Within hybrid DFT (HSE06), InGa2Al3P6 in P-4m2 (at 1.5 GPa) is found to have a calculated E_g (direct) of 2.307 eV.